barium interstitial in amorphous SiO2, q = 0, average of the lowest-energy sites of the cells; r2SCAN (remark: a learned potential made the glass); Bader charge of Ba: 1.68 e; net spin moment: 0 μB
gas-phase dissociative electron attachment e⁻ + GaMe3(NHMe2) → GaMe3⁻ + HNMe2; PBE0-D3(BJ)//ωB97X-D3(BJ) (remark: not checked against measurements); thermochemical threshold energy at 0 K: 0.96 eV
freestanding (110)-oriented monoclinic Hf0.5Zr0.5O2 (P21/c) thin film with a thickness of 8 cation layers, Hf and Zr ordered in alternating planes, 1 × (O → NH) per face per 38 Å² surface cell; LDA on r2SCAN+rVV10 geometries (remark: not checked against measurements; sensitive to the arrangement of H); magnitude of the difference between its faces' vacuum levels: 0.03 eV
dissociation of MoN(CO)3* into MoN(CO)2* and CO* on Mo/N-terminated β-Mo2N(001); rev-vdW-DF2 (remark: this method missed its lab check; no saddle, and the path may rise further); energy of the proposed path's top above the adsorbed reactant: 0.39 eV